Np3CaRb4O12 (Im-3m) | r²SCAN+U | net magnetic moment μ: 0.00 μ_B/atom
GaNi9La2 (Cmmm) | r2SCAN | net magnetic moment μ: 0.15 μ_B/atom
Os2GdGeSi (I4mm) | r2SCAN | net magnetic moment μ: 1.44 μ_B/atom
PdEu2Si3 (P6/mmm) | r2SCAN | net magnetic moment μ: 1.16 μ_B/atom
AgVS2 (C2/m) | r2SCAN | net magnetic moment μ: 0.00 μ_B/atom
PuInNa2Br6 (R3) | r²SCAN+rVV10 | net magnetic moment μ: 0.50 μ_B/atom
VPtAl2 (P4/mmm) | r2SCAN | net magnetic moment μ: 0.00 μ_B/atom
Sc5P2 (P-1) | r2SCAN | net magnetic moment μ: 0.00 μ_B/atom
SrCa2La (R-3m) | r2SCAN | net magnetic moment μ: 0.00 μ_B/atom
RuAg3Br2F6 (C2/m) | r2SCAN | net magnetic moment μ: 0.00 μ_B/atom
ReTl2Br2Cl4 (I4/mmm) | r²SCAN+rVV10 | net magnetic moment μ: 0.00 μ_B/atom
FeHf2Si (Cmcm) | r2SCAN | net magnetic moment μ: 0.17 μ_B/atom
NaCrS2O8 (C2/m) | r²SCAN+U | net magnetic moment μ: 0.00 μ_B/atom
Li2TlHgF8 (I-4m2) | r2SCAN | net magnetic moment μ: 0.00 μ_B/atom
WMo4Cr (P4/mmm) | r2SCAN | net magnetic moment μ: 0.05 μ_B/atom
UHO (F-43m) | r2SCAN | net magnetic moment μ: 1.00 μ_B/atom
FeMnNbGe (F-43m) | r2SCAN | net magnetic moment μ: 0.00 μ_B/atom
Ta2MnTe4 (C2/m) | r2SCAN | net magnetic moment μ: 0.00 μ_B/atom
Zn2Y4S (C2/m) | r2SCAN | net magnetic moment μ: 0.00 μ_B/atom
WCrCa2O6 (P-1) | r²SCAN+U | net magnetic moment μ: 0.00 μ_B/atom
Mn5Mo (F-43m) | r2SCAN | net magnetic moment μ: 0.00 μ_B/atom
Pu2ScBa3O9 (P3m1) | r²SCAN+U | net magnetic moment μ: 0.07 μ_B/atom
Rb4CuCd3F12 (I4/mmm) | r²SCAN+U | net magnetic moment μ: 0.05 μ_B/atom
Ru5CoZr2B2 (P4/mbm) | r2SCAN | net magnetic moment μ: 0.31 μ_B/atom
CuIrTaO6 (P42nm) | r2SCAN | net magnetic moment μ: 0.00 μ_B/atom
Al3Rh2CoZr2Hf (Amm2) | r2SCAN | net magnetic moment μ: 0.00 μ_B/atom
Ga5Ir6Mn (Cmmm) | r2SCAN | net magnetic moment μ: 0.40 μ_B/atom
Fe9Ta2Sc (R-3m) | r2SCAN | net magnetic moment μ: 1.52 μ_B/atom
IrRhEu (Imma) | r2SCAN | net magnetic moment μ: 2.07 μ_B/atom
OsFr2O2F4 (C2/m) | r2SCAN | net magnetic moment μ: 0.00 μ_B/atom
VLi5Cl8 (Cmmm) | r²SCAN+U | net magnetic moment μ: 0.00 μ_B/atom
VMg2Y3S8 (R-3m) | r2SCAN | net magnetic moment μ: 0.00 μ_B/atom